| Compound | System | Theory | Remark | Infrared intensity (per cell, field normal to the surface) [km/mol] |
|---|---|---|---|---|
| bare Ru(0001) | band of the C-H stretch of CH bonded to two C and Ru (the lower in wavenumber of 2 such; 2 modes per cell) at the reacting site after the step aniline → NHPh* + H* (aniline dissociates at a bond to H), 1.0 nm² cell | r2SCAN+rVV10 | not checked against measurements; the product may have lower forms | 0.3 |
| Ge(100)-(2×1)-H phase with all dimers doubly occupied as H–Ge–Ge–H | band of the bend of GeH bonded to three Ge (2 modes per cell) at the reacting site before the step Ge-H* + HfCl4 → Ge-Cl* + HfHCl3, cell covering 1.3 square nanometres | r2SCAN+rVV10 | not checked against measurements; this method's intensities are noisy on Si and Ge, and weak ones by twofold or more | 0.1 |
| a-SiO$_{2}$ with 4.1 surface OH sites per nm² | band of the antisymmetric deformation of CH3 bonded to Si (4 modes per cell) at the reacting site after the step O-H* + SiMe3(NMe2) → O-SiMe2(NMe2)* + CH4, cell covering 1.5 square nanometres | PBEsol | not checked against measurements; one small patch, and a learned potential made the glass; the product may have lower forms | 10 |
| clean Si(111)-2×2 with adatoms | band of the symmetric P-H stretch of PH2 bonded to Si (one mode per cell) at the reacting site after the step PH3(g) → PH2* + H* (at an adatom and the nearest rest atom (bare Si and bare Si)), cell covering 1.5 square nanometres | PBEsol | not checked against measurements; the product may have lower forms | 4.5 |
| β-Si$_{3}$N$_{4}$(0001) covered with NH$_{2}$ (6.0 nm⁻²) and NH (6.0 nm⁻²) | band of the Si-N stretch of NH2 bonded to Si (mixed with the motion of the slab's own bonds; 3 modes per cell) at the reacting site after the step N-H* + MoF6 → N-MoF5* + HF, cell covering 1.5 square nanometres | rev-vdW-DF2 | not checked against measurements; the product may have lower forms | 36 |
| hydroxylated α-Al2O3(0001), with 15.3 bridging OH per nm² | band of the bend of OH bonded to two Al and Hf (the higher in wavenumber of 2 such; 2 modes per cell) at the reacting site before the step O-H* + O-HfCl3* → (O)2HfCl2* + HCl (earlier: HfCl4 binds at O-H and loses Cl as HCl), 1.4 nm² cell | r2SCAN+rVV10 | not checked against measurements | 120 |
| (10$\bar{1}$0) surface of AlN with one NH$_{2}$ group bonded to each outermost aluminum and one hydrogen atom to each outermost nitrogen | band of the wag of NH2 bonded to Al (mixed with the torsion of NH2 bonded to Al; 5 modes per cell) at the reacting site before the step N-H* + HfCl4 → N-HfCl3* + HCl, cell covering 0.9 square nanometres | rev-vdW-DF2 | not checked against measurements; less sure, as it couples to atoms that were held | 0.4 |
| H-terminated 4H-SiC(000$\bar{1}$) with bilayer steps | band of the bend of SiH bonded to three C (2 modes per cell) at the reacting site before the step SiH2(g) + H* → SiH3* (at a surface Si atom at a step's edge; with very narrow terraces), cell covering 2.6 square nanometres | rev-vdW-DF2 | not checked against measurements; less sure, as it couples to atoms that were held | 18 |
| zinc-blende ZnS(110) with 1 ML of H$_{2}$S (one per surface Zn), one-third dissociated into SH and H | band of the torsion of SH bonded to Zn (mixed with the bend of SH bonded to three Zn; the higher in wavenumber of 2 such; one mode per cell), cell covering 1.2 square nanometres | PBEsol | not checked against measurements | 0.0 |